Calculated properties

* Au3 Bi1 S3 (R3c): r2SCAN+rVV10 formation energy -0.18 eV/atom
* Ac1 La1 O6 Ti2 (Imm2): r²SCAN formation energy -3.50 eV/atom
* Al2 Cu5 Mg1 (P4/mmm): GGA-PBE formation energy -0.17 eV/atom
* Fe1 Mo1 Nb1 O7 (R3): r²SCAN formation energy -2.22 eV/atom
* B8 Ba3 O16 Sr1 (P2): r2SCAN+rVV10 formation energy -2.92 eV/atom
* B3 La1 O6 (P21): r²SCAN formation energy -2.97 eV/atom
* Au2 Bi1 Br5 (I4/m): r2SCAN+D4 formation energy -0.41 eV/atom
* Rb4PbO4 (P-421c): GGA-PBE formation energy -1.17 eV/atom
* Au3 K1 Na2 Se3 (P21/m): r2SCAN+rVV10 formation energy -0.71 eV/atom
* Ba1 Li2 Pd1 (P4/nmm): GGA-PBE formation energy -0.24 eV/atom
* B2 Fe1 Re2 (Immm), spin polarisation off: r²SCAN formation energy -0.17 eV/atom
* Fe1 O3 Sb1 (P4mm): PBE+U formation energy -1.51 eV/atom
* Lu1 O3 V1 (Cc): r²SCAN formation energy -3.22 eV/atom
* CsRbS (F-43m): r²SCAN formation energy -1.20 eV/atom
* Au1 Nb1 O6 Sr2 (P21/c): r²SCAN formation energy -2.33 eV/atom
* Ni7Pt5Ge6 (Amm2), no spin: r²SCAN formation energy -0.32 eV/atom
* Al3 Na1 Sb2 Se2 (P-4m2): r2SCAN+rVV10 formation energy -0.65 eV/atom
* LiAsSe2 (P21/c): r2SCAN+rVV10 formation energy -0.61 eV/atom
* Mn1 Nb1 Sb1 (F-43m): GGA-PBE formation energy -0.11 eV/atom
* Cd1 I3 Tl1 (Cmcm): r2SCAN+rVV10 formation energy -0.71 eV/atom
* Ir3 Np2 Sn1 (P63/mmc): r²SCAN formation energy -0.70 eV/atom
* Ba1 Bi2 Th1 (Fm-3m): r2SCAN+rVV10 formation energy -0.72 eV/atom
* Na1 S2 Sc1 (Fd-3m): r²SCAN formation energy -2.00 eV/atom
* Co3 Fe2 Ni1 O8 (C2/m): r²SCAN formation energy -1.43 eV/atom
* ScNiAs (P63mc), no spin: r²SCAN formation energy -1.06 eV/atom
* Ca1 K1 Na1 Sn1 (P-3m1): r²SCAN formation energy -0.35 eV/atom
* Hg5SCl4 (P-1): r2SCAN+rVV10 formation energy -0.62 eV/atom
* low-temperature LiGaSi2O6 clinopyroxene: r²SCAN formation energy -2.71 eV/atom
* Cs2BaI4 (I-42d): r²SCAN formation energy -1.91 eV/atom
* CaBe(CO3)2 (I-42d): HSE formation energy -2.16 eV/atom
* LaIr2Si2 (I4/mmm): GGA-PBEsol formation energy -1.07 eV/atom
* Eu1 O4 S1 (P-3m1): r²SCAN formation energy -2.22 eV/atom